First-principles data

Within vdW-DF3-opt1, the (100) surface plane of YTaGe (yttrium tantalum germanide) [P4/nmm, tetragonal] (film 6.0 angstroms in thickness) is found to have an electron work function of 3.90 eV.